ordered MgSe₀.₈S₀.₂ (510) (Cmc2₁) by r2SCAN => surface energy σ 0.5 J m-2
TiB (Pnma), (001) surface by r2SCAN => surface energy σ 3.0 J m-2